Crystal  Space group  System  Method  Remark  Result
orthorhombic GaRu2Y5  Fmmm, No. 69  Cd replacing Ga, 1 out of 4  HSE12s  -  near-Fermi-level density of states (DOS, window half-width ≈ 0.4 eV) 0.609 states/eV per atom
Au2Cu2SnBi  I4mm  Ni substituting for Au (next to 1 Au, 4 Bi, 4 Cu and 1 Sn), 1 in 10  PET-OMat-S (machine-learned potential)  -  substitution energy E_sub 0.08 eV
monoclinic Al10Cu2Pt3  C2/m, No. 12  neutral antisite Al on the Pt sublattice (site 1 of 2), 45-atom host supercell  BLYP  -  near-Fermi-level density of states (DOS, window half-width ≈ 0.4 eV) 0.332 states/eV per atom
(101) tetragonal CaFe2Si2 surface  I4/mmm, No. 139  thickness t = 10.8 Å  HSE12s  doubtful: it includes the strain energy of another functional's geometry  surface energy 1.54 J/m2
orthorhombic As3Cs2  Fmmm, No. 69  -  DFT-HSE06  -  calculated width of the largest electronic gap close to E_F 0.955 eV; calculated energy gap between occupied and unoccupied states 0.955 eV
(001) tetragonal In8Mg surface  I4/mmm, No. 139  thickness t = 7.3 Å  PET-OMAD-S (machine-learned potential)  -  surface energy 0.45 J/m2
triclinic STe5  P1, No. 1  -  r2SCAN+D3(BJ)-ATM+SOC  -  formation energy 0.01 eV/atom
tetragonal GeInPd5  P4/mmm, No. 123  neutral antisite Pd on the In sublattice, vs. pure elements, 28 atoms/cell  optB88-vdW  doubtful: it includes the strain energy of another functional's geometry  E_form 1.65 eV
Mg3MoN4  C2/m  (100) surface, 9.0 Å film  DFT-r2SCAN  -  ionization energy 4.99 eV
(100) orthorhombic BiSb3Te6 surface  Imm2, No. 44  thickness t = 6.5 Å  SevenNet-l3i5 (machine-learned potential)  -  surface energy 0.17 J/m2
hexagonal BaPtZn  P6_3/mmc, No. 194  Rb replacing Ba, 1 out of 8  DFT-r2SCAN  -  a-axis lattice constant 4.412 Å; unit cell dimension c 9.299 Å; average bond length at the dopant site (12 nearest neighbors) 3.484 Å; change in average atomic volume 0.221 %
(101) tetragonal CaCu2La2O6 surface  I4/mmm, No. 139  thickness t = 11.1 Å  vdW-DF3-opt1  -  near-Fermi-level density of states (DOS, window half-width ≈ 0.2 eV) 0.301 states/eV per atom
MgZn2Se2Te  Imm2  (100) surface, 4.1 Å film  DFT-PBEsol  -  electron affinity (EA) 3.22 eV
hollandite-type Cr4KO8  -  neutral O monovacancy (site 1 of 2), 26-atom host supercell  DFT-HSE06  -  near-Fermi-level density of states (DOS, window half-width ≈ 0.4 eV) 0.038 states/eV per atom; spin polarization P close to the Fermi level 100 %; total magnetic moment per cell 20 Bohr magnetons; max. atomic spin moment m_s 2.382 Bohr magnetons
RhIn4  P4/mmm  (001) surface, 17.9 Å film  TASK  doubtful  work function φ 3.70 eV
orthorhombic Ge4La2Ni3Rh  C222, No. 21  As replacing Ge (site 1 of 3), 1 out of 12  DFT-HSE06  -  near-Fermi-level density of states (DOS, window half-width ≈ 0.4 eV) 0.468 states/eV per atom
tetragonal silver gallium disulfide  -  Zr replacing Ga, with 25% zirconium  PBEsol+SOC  doubtful: the moment doesn't fit the electron count, so bands are partly filled on this k-mesh  total magnetic moment per cell 0.785 Bohr magnetons; max. atomic spin moment m_s 0.412 Bohr magnetons; maximum absolute m_orb over all atomic sites 0.034 Bohr magnetons
(11-20) hexagonal GaLaNi surface  P6_3/mmc, No. 194  thickness t = 6.4 Å  DFT-r2SCAN  -  work function φ 3.37 eV
orthorhombic sodium trifluorocuprate (NaCuF3)  Pnma, No. 62  -  r2SCAN+D4  -  m_e* 2.90 mₑ
(11-20) rhombohedral Cd4S3Te surface  R3m, No. 160  thickness t = 4.2 Å  DFT-r2SCAN  -  ionization energy 6.04 eV
Zr2NiGe2  C2/m  -  DFT-r2SCAN  -  near-Fermi-level density of states (DOS, window half-width ≈ 0.4 eV) 0.486 states/eV per atom
Ge2MoSi4Ti2  -  (001) film, around 13 Å in thickness, indices relative to the ordered structure's axes, outermost Si exchanged for Ni  DFT-HSE06  -  near-Fermi-level density of states (DOS, window half-width ≈ 0.2 eV) 0.563 states/eV per atom
hexagonal GeMnPt  P-6m2, No. 187  Ni replacing Pt, 1 out of 12  DFT-PBEsol  -  near-Fermi-level density of states (DOS, window half-width ≈ 0.4 eV) 0.502 states/eV per atom; spin polarization P close to the Fermi level -25.36 %; total magnetic moment per cell 42.1 Bohr magnetons; max. atomic spin moment m_s 3.596 Bohr magnetons
rhombohedral Ge3Pt4SiTi4  R3m, No. 160  neutral Ge monovacancy (site 3 of 3), vs. pure elements, 36 atoms/cell  PET-OMat-S (machine-learned potential)  -  E_form 3.39 eV